First-principles data

Sn8Pt3Ir [No. 221] | WC (remark: doubtful: it includes the strain energy of another functional's geometry) | energy relative to the composition-weighted average of PtSn2 and IrSn2 in their Fm-3m forms -14.68 meV per atom